Task: estimate the r²SCAN+rVV10 result for 119Sn Mössbauer spectroscopy of Sn2Sr6NS (space group Fm-3m).
Answer: Sn IS vs. CaSnO3 or SnO2 1.90 mm/s and Sn Mössbauer ΔEQ 0.00 mm/s

Q: What does r2SCAN meta-GGA give for PdMn4V5 (space group P4/mmm)?
A: The absorption cross section per unit volume of a small sphere in water from 400 to 700 nm is 12 μm²/μm³ and the absorption cross section per unit volume of a small sphere in water from 700 to 1350 nm is 6.0 μm²/μm³.